{"formula": "ordered Al0.125In0.125Ga0.75As", "sg": "#121", "case": "+1% uniaxial strain along [100], other dimensions held", "xc": "LDA", "mean nearest-neighbor separation [Å]": 2.453, "shortest center-to-vertex distance in the Al coordination polyhedron [Å]": 2.443, "maximum distance from Al to its first-shell neighbors [Å]": 2.443}
{"formula": "ErZrC2", "sg": "#166", "xc": "PBEsol", "atomic volume [Å³ per atom]": 13.6}
{"formula": "CoV2S2Se2", "sg": "#8", "case": "-0.5% biaxial strain in the (001) plane", "xc": "LDA", "lattice constant a [Å]": 11.97, "unit-cell edge length b [Å]": 3.209, "c [Å]": 5.836, "ρ_calc [g/cm^3]": 6.312, "mean nearest-neighbor separation [Å]": 2.289, "shortest center-to-vertex distance in the V coordination polyhedron [Å]": 2.254}
{"formula": "ordered W0.5Mo0.5SeTe", "sg": "#187", "case": "-0.75% biaxial strain in the (0001) plane", "xc": "HSE06", "calculated smallest direct gap [eV]": 0.992}
{"formula": "Ti2CSi", "sg": "#59", "xc": "r2SCAN", "formation energy [eV/atom]": -0.65}
{"formula": "Pt3SSe5", "case": "sheet", "xc": "PBE", "lattice constant a [Å]": 3.716, "unit-cell edge length b [Å]": 19.31, "mean nearest-neighbor separation [Å]": 2.488, "height difference Δz between the highest and lowest atoms [Å]": 2.732}
{"formula": "ErHF", "sg": "#216", "case": "at 12 GPa", "xc": "PBE", "density of electronic states g(E) within roughly 0.2 eV on either side of the Fermi level [states/eV per atom]": 2.080, "avg. Fermi velocity v_F [10⁵ m/s]": 0.220, "spin polarization around the Fermi energy [%]": -99.60, "maximum spin magnetic moment on a single atom [μ_B]": 2.264}
{"formula": "ordered MgS0.2Se0.6Te0.2", "sg": "#44", "xc": "r2SCAN+rVV10", "remark": "doubtful", "orientationally averaged effective hole mass (harmonic average) [m_0]": 0.699}
{"formula": "In6P5As", "sg": "#156", "xc": "PET-OMat-S (machine-learned potential)", "B_0 [GPa]": 55}
{"formula": "Mg10GeBi", "sg": "#5", "xc": "PBE+D3(BJ)", "density of electronic states g(E) within roughly 0.4 eV on either side of the Fermi level [states/eV per atom]": 0.442}
{"formula": "alpha-Si3N4", "case": "+3% biaxial strain in the (11-20) plane", "xc": "PBEsol", "ε_zz (z normal to the (11-20) plane) [%]": -1.943}
{"formula": "ordered GeS0.6Se1.4", "sg": "#156", "xc": "LDA", "atomic volume [Å³ per atom]": 20.7}
{"formula": "ZrSiN2O", "sg": "#4", "xc": "PBE", "static relative permittivity": 8.6}
{"formula": "ordered Na0.75Li0.25NbO3", "sg": "#5", "case": "+0.75% biaxial strain in the (001) plane", "xc": "PBEsol", "remark": "doubtful", "orientationally averaged effective hole mass (harmonic average) [m_0]": 2.763}
{"formula": "ordered Sc0.5In0.5N", "sg": "#12", "xc": "PBE", "calculated band gap E_g [eV]": 1.14}
{"formula": "HfAu", "sg": "Pm-3m", "xc": "PBEsol", "atomic volume [Å³ per atom]": 19.0}